[DD-r2SCANH with spin-orbit coupling] triclinic CaBr4 (space group P-1): excess of the least direct gap over the band gap by DD-r2SCANH = 0.02 eV
[r2SCAN] orthorhombic Sc2Os5B4 (space group Pbam): formation energy = -0.5 eV/atom
[r2SCAN+U] tetragonal PbTiO3: share of the heat-carrying phonons' scattering that is by four-phonon collisions at 300 K by the Boltzmann equation in r2SCAN+U = 14.4 %
[r2SCAN+rVV10] hexagonal SrHgSn (space group P63mc): formation energy = -0.7 eV/atom
[r2SCAN+U] orthorhombic Sr(VO)2(PO4)2 (space group Fdd2): shear modulus = 67 GPa, Young's modulus = 168 GPa
[r2SCAN+U] LiLa2MoO6 (space group P21/c): Debye mean of the sound speeds = 3.17 km/s, highest sound speed in any direction = 5.91 km/s, lowest sound speed in any direction = 2.28 km/s, acoustic impedance of a polycrystal = 32.7 MRayl, least lattice thermal conductivity at 300 K by Cahill's model = 1.00 W/(m K)
[r2SCAN+rVV10, for the best-conducting or the mean polarisation] NbCrGe (space group P-62m) (remark: above a zero of ε1 at 0.49 eV that is too damped to count): energy of the lowest plasmon for the best-conducting or the mean polarisation = 20.15 eV
[r2SCAN+DMFT at 600 K with a fixed double counting] hexagonal MgMn6Sn6 (space group P6/mmm): resistivity's change with a tenth of the assumed scattering rate = 1 %, paramagnet's power factor at 600 K by DMFT = 0.1 μW/(cm K²), paramagnet's electronic thermal conductivity at 600 K by DMFT = 7.1 W/(m K)
[r2SCAN] orthorhombic ScGa2 (space group Cmmm): shear modulus = 60 GPa, Young's modulus = 145 GPa
[r2SCAN] orthorhombic Zr4Ni3Rh (space group Pmm2): volume = 17 Å³/atom
[Meep, on r2SCAN] Ni2GaAl2 (space group P-3m1): wire-grid extinction ratio at 193 nm = 18.0 dB, wire-grid transmittance at 193 nm = 31 %
[HSE06] monoclinic Lu2UO6 (space group P2/c): calculated least direct gap = 2.93 eV